compound & space group & functional & E_form [eV/atom] \\
\hline
HfTe5 & Cmcm, No. 63 & vdW-DF-cx & -0.42 \\
InSbSe & P21/m, No. 11 & r2SCAN+rVV10 & -0.45 \\
Cs2KCrCl6 & Fm-3m, No. 225 & hybrid DFT (HSE06) & -1.90 \\
Cu3InTe4 & P-4m2, No. 115 & r2SCAN+rVV10 & -0.17 \\
ordered Mg0.25Zn0.75Se & P-43m, No. 215 & hybrid DFT (HSE06) & -1.00 \\
K3BS3 & P21/c, No. 14 & hybrid DFT (HSE06) & -1.13 \\
413 MAX phase AlTi4N3 & - & DFT (r2SCAN) & -1.65 \\
InSbSe4 & P2/m, No. 10 & r2SCAN+rVV10 & -0.34 \\
K2PbO3 & P63/mcm, No. 193 & DFT (r2SCAN) & -1.40 \\
AsTe & Fm-3m, No. 225 & DFT (r2SCAN) & 0.15 \\
GdScGe & I4/mmm & DFT (r2SCAN) & -0.85 \\
half-Heusler FeTiTe & - & DFT (r2SCAN) & -0.41 \\
CsHgBr3 & P3121 & r2SCAN+rVV10 & -1.19 \\
Lu3AlO6 & R-3, No. 148 & DFT (r2SCAN) & -3.71 \\
TbAu2TlAs2 & P63/mmc & DFT (r2SCAN) & -0.60 \\
NaBa3O & Amm2, No. 38 & DFT (r2SCAN) & -1.09 \\